DFT results

Compound	Symmetry	System	Functional	Result
W2Nb2ZrHf	Pmma	with the lattice vectors of HfZrV2W2	LDA	average distance from each atom to its closest neighbor 2.734 Å; average Nb-site bond length (6 nearest neighbors) 2.593 Å
BiSbSeTe2	Cm	(001) biaxial strain, ε_∥ = +2%, ε_⊥ = 0	PBE+D3(BJ)	average distance from each atom to its closest neighbor 2.944 Å; shortest Se–X distance (X in the first shell) 2.783 Å; maximum first-shell bond length around selenium 2.918 Å
Zr3CN2	Immm	applied [001]–[010] shear of +2.4%	r2SCAN	average distance from each atom to its closest neighbor 2.304 Å; shortest N–X distance (X in the first shell) 2.308 Å; maximum first-shell bond length around nitrogen 2.344 Å
WGeSi	Cm	-4.5% uniaxial deformation along [010], cell otherwise fixed	r2SCAN	average distance from each atom to its closest neighbor 2.589 Å; shortest Si–X distance (X in the first shell) 2.553 Å; maximum first-shell bond length around silicon 2.727 Å